Relaxed structures from a DFT study of HfCp2Cl2 adsorbed on β-Si3N4(0001) with 6.0 F and 6.0 NH per nm²

They can include metastable forms and reference structures, such as a clean host or a free molecule. Learned potentials proposed many of the starting structures, and made any amorphous part.

A slab (C10Cl2F9H37HfN60Si45), relaxed in r2SCAN+rVV10 with the first 60 atoms held:
164
Lattice="13.1581 0 0 -6.5791 11.3953 0 0 0 29" pbc="T T F"
H 10.907 0.976 5
H 6.859 1.361 5
H 1.971 1.461 5
H 4.328 4.775 5
H 0.28 5.159 5
H 8.55 5.26 5
H -2.251 8.573 5
H 6.859 8.957 5
H 1.971 9.058 5
H 4.546 1.866 5.36
H -0.657 2.727 5.36
H 9.268 3.005 5.359
H -2.033 5.664 5.36
H 5.922 6.525 5.36
H 2.689 6.803 5.359
H 4.546 9.463 5.36
H -0.657 10.323 5.36
H -3.89 10.602 5.359
N 8.772 0 6.197
Si 10.487 0.212 6.197
Si 7.731 1.379 6.197
Si 1.52 2.207 6.197
N -0.203 2.392 6.197
N 4.609 2.426 6.197
N 8.752 2.779 6.197
N 2.193 3.798 6.197
Si 3.908 4.011 6.197
Si 1.152 5.177 6.197
Si 8.099 6.006 6.197
N -1.97 6.225 6.197
N 6.376 6.191 6.197
N 2.173 6.577 6.197
N -4.386 7.597 6.197
Si -2.672 7.809 6.197
Si 7.731 8.975 6.197
Si 1.52 9.804 6.197
N -0.203 9.989 6.197
N 4.609 10.023 6.197
N -4.406 10.375 6.197
N 4.386 0 7.649
N 10.985 1.02 7.649
N 1.97 1.372 7.649
N 6.782 1.406 7.649
Si 5.059 1.591 7.649
Si -1.152 2.42 7.649
Si 9.251 3.586 7.649
N -2.193 3.799 7.649
N 4.406 4.818 7.649
N 0.203 5.205 7.649
N 8.549 5.171 7.649
Si -1.52 5.389 7.649
Si 5.427 6.218 7.649
Si 2.672 7.384 7.649
N 4.386 7.597 7.649
N -2.173 8.617 7.649
N 1.97 8.969 7.649
N 6.782 9.003 7.649
Si 5.059 9.188 7.649
Si -1.152 10.017 7.649
Si -3.908 11.183 7.649
N 8.77 -0.001 9.105
Si 10.487 0.2 9.092
Si 7.737 1.385 9.093
Si 1.511 2.209 9.094
N -0.218 2.386 9.102
N 4.623 2.415 9.106
N 8.753 2.794 9.102
N 2.194 3.797 9.103
Si 3.911 3.999 9.094
Si 1.162 5.183 9.091
Si 8.087 6.012 9.092
N -1.958 6.215 9.101
N 6.359 6.187 9.106
N 2.177 6.593 9.105
N -4.386 7.599 9.106
Si -2.668 7.8 9.092
Si 7.74 8.985 9.093
Si 1.506 9.807 9.092
N -0.22 9.983 9.105
N 4.62 10.011 9.105
N -4.402 10.392 9.105
N 10.949 1.025 10.536
N 1.989 1.397 10.54
N 6.795 1.378 10.541
N 4.373 4.82 10.541
N 0.216 5.172 10.534
N 8.571 5.199 10.536
N -2.199 8.617 10.541
N 1.984 8.995 10.539
N 6.796 8.976 10.54
Si 5.076 1.589 10.576
Si -1.167 2.405 10.563
Si 9.245 3.606 10.562
Si -1.5 5.379 10.558
Si 5.414 6.202 10.573
Si 2.662 7.402 10.572
Si 5.078 9.186 10.572
Si -1.161 10.004 10.575
Si -3.911 11.2 10.574
N 4.388 0 10.665
N 10.964 3.796 10.653
N 4.385 7.597 10.675
N -0.153 2.368 11.937
N 8.703 2.75 11.939
N 6.437 6.152 11.947
N -1.978 6.273 11.934
N 2.107 6.543 11.947
N 4.611 10.096 11.947
Si 10.465 0.229 11.982
Si 7.736 1.364 11.98
Si 1.532 2.219 11.983
N 4.605 2.488 11.956
Si 3.885 4.018 11.987
Si 1.148 5.148 11.981
Si 8.123 6.017 11.981
Si -2.689 7.806 11.974
Si 7.737 8.956 11.981
Si 1.538 9.822 11.981
N -0.149 9.965 11.96
N -4.448 10.339 11.953
N 8.772 0.004 12.137
N 2.19 3.797 12.133
N -4.384 7.597 12.138
H 4.596 1.945 12.816
H -0.623 2.578 12.808
H 9.133 3.042 12.807
H -1.966 5.741 12.794
H 5.969 6.382 12.816
H 2.569 6.809 12.807
H 4.624 9.568 12.811
H -0.615 10.315 12.795
H -3.966 10.612 12.807
F 2.057 8.998 13.246
F 10.926 1.07 13.257
F 1.979 1.405 13.268
F 6.808 1.369 13.271
F 4.34 4.874 13.253
F 0.189 5.138 13.258
F 8.625 5.201 13.258
F -2.199 8.579 13.275
F 6.78 8.933 13.259
Cl -2.253 11.365 14.628
H -0.129 8.433 14.704
H -4.222 9.102 14.811
H 0.669 10.991 15.002
C 0.039 8.944 15.64
C 0.475 10.287 15.796
H -2.691 7.21 15.897
C -3.981 9.017 15.857
C -3.16 8.024 16.427
Hf -1.885 10.136 16.684
H -4.977 10.795 16.748
C -0.121 8.392 16.93
C -4.386 9.902 16.88
H -0.423 7.38 17.149
C 0.551 10.566 17.17
H 7.383 0.121 17.61
C -3.073 8.285 17.824
C 0.162 9.4 17.88
C -3.841 9.436 18.098
Cl 4.532 0.6 18.185
H -2.531 7.699 18.55
H 0.106 9.302 18.953
H -3.948 9.911 19.059

A slab (C10Cl2F9H37HfN60Si45), relaxed in r2SCAN+rVV10 with the first 60 atoms held:
164
Lattice="13.1581 0 0 -6.5791 11.3953 0 0 0 29" pbc="T T F"
H 10.907 0.976 5
H 6.859 1.361 5
H 1.971 1.461 5
H 4.328 4.775 5
H 0.28 5.159 5
H 8.55 5.26 5
H -2.251 8.573 5
H 6.859 8.957 5
H 1.971 9.058 5
H 4.546 1.866 5.36
H -0.657 2.727 5.36
H 9.268 3.005 5.359
H -2.033 5.664 5.36
H 5.922 6.525 5.36
H 2.689 6.803 5.359
H 4.546 9.463 5.36
H -0.657 10.323 5.36
H -3.89 10.602 5.359
N 8.772 0 6.197
Si 10.487 0.212 6.197
Si 7.731 1.379 6.197
Si 1.52 2.207 6.197
N -0.203 2.392 6.197
N 4.609 2.426 6.197
N 8.752 2.779 6.197
N 2.193 3.798 6.197
Si 3.908 4.011 6.197
Si 1.152 5.177 6.197
Si 8.099 6.006 6.197
N -1.97 6.225 6.197
N 6.376 6.191 6.197
N 2.173 6.577 6.197
N -4.386 7.597 6.197
Si -2.672 7.809 6.197
Si 7.731 8.975 6.197
Si 1.52 9.804 6.197
N -0.203 9.989 6.197
N 4.609 10.023 6.197
N -4.406 10.375 6.197
N 4.386 0 7.649
N 10.985 1.02 7.649
N 1.97 1.372 7.649
N 6.782 1.406 7.649
Si 5.059 1.591 7.649
Si -1.152 2.42 7.649
Si 9.251 3.586 7.649
N -2.193 3.799 7.649
N 4.406 4.818 7.649
N 0.203 5.205 7.649
N 8.549 5.171 7.649
Si -1.52 5.389 7.649
Si 5.427 6.218 7.649
Si 2.672 7.384 7.649
N 4.386 7.597 7.649
N -2.173 8.617 7.649
N 1.97 8.969 7.649
N 6.782 9.003 7.649
Si 5.059 9.188 7.649
Si -1.152 10.017 7.649
Si -3.908 11.183 7.649
N 8.771 -0.001 9.104
Si 10.487 0.2 9.092
Si 7.737 1.385 9.094
Si 1.51 2.21 9.092
N -0.218 2.386 9.102
N 4.622 2.415 9.105
N 8.754 2.794 9.102
N 2.194 3.797 9.104
Si 3.911 3.998 9.094
Si 1.162 5.184 9.091
Si 8.088 6.011 9.092
N -1.959 6.214 9.101
N 6.36 6.188 9.106
N 2.178 6.594 9.105
N -4.386 7.599 9.106
Si -2.669 7.799 9.09
Si 7.74 8.986 9.094
Si 1.507 9.807 9.094
N -0.22 9.983 9.104
N 4.622 10.011 9.106
N -4.403 10.393 9.104
N 10.951 1.024 10.536
N 1.986 1.395 10.539
N 6.794 1.379 10.54
N 4.373 4.822 10.54
N 0.216 5.171 10.534
N 8.572 5.198 10.536
N -2.201 8.619 10.536
N 1.985 8.996 10.543
N 6.799 8.981 10.545
Si 5.076 1.589 10.576
Si -1.167 2.404 10.563
Si 9.245 3.603 10.564
Si -1.5 5.379 10.56
Si 5.414 6.203 10.572
Si 2.663 7.404 10.573
Si 5.079 9.187 10.574
Si -1.162 10.005 10.574
Si -3.912 11.2 10.573
N 4.386 0 10.665
N 10.964 3.796 10.655
N 4.386 7.599 10.675
N -0.151 2.365 11.938
N 8.702 2.748 11.94
N 6.437 6.153 11.946
N -1.972 6.277 11.935
N 2.106 6.546 11.947
Si 10.463 0.23 11.983
Si 7.732 1.361 11.984
Si 1.533 2.225 11.977
N 4.6 2.487 11.954
Si 3.885 4.02 11.985
Si 1.147 5.152 11.98
Si 8.123 6.014 11.98
Si -2.687 7.807 11.969
Si 7.743 8.952 11.983
Si 1.534 9.822 11.986
N -0.152 9.968 11.956
N 4.613 10.097 11.95
N -4.441 10.337 11.957
N 8.771 0.003 12.135
N 2.19 3.801 12.131
N -4.382 7.593 12.137
H 4.587 1.944 12.813
H -0.62 2.592 12.806
H 9.135 3.036 12.808
H -1.935 5.758 12.803
H 5.966 6.374 12.814
H 2.552 6.824 12.812
H 4.614 9.565 12.812
H -0.613 10.301 12.8
H -3.879 10.545 12.78
F 10.928 1.071 13.256
F 1.99 1.418 13.268
F 6.793 1.366 13.263
F 4.341 4.872 13.254
F 0.189 5.132 13.256
F 8.617 5.201 13.262
F -2.213 8.608 13.256
F 6.788 8.926 13.266
F 2.037 9.001 13.26
H -5.306 10.909 14.552
Cl -2.201 11.36 14.661
H -0.866 8.817 15.245
H -3.294 7.706 15.454
C -5.25 10.969 15.626
H 1.87 1.707 15.954
C -1.428 8.707 16.156
C -2.72 8.135 16.263
H 7.465 8.892 16.265
C 1.626 0.743 16.37
C -5.45 9.91 16.53
Hf -3.053 10.539 16.777
C -1.043 9.162 17.428
C -3.108 8.199 17.625
C 1.58 0.408 17.739
H -0.136 9.695 17.665
C -5.279 10.422 17.846
H -4.032 7.824 18.037
Cl 4.643 0.729 18.183
C -2.085 8.854 18.341
H 1.786 1.074 18.56
H -5.377 9.866 18.766
H -2.095 9.095 19.393
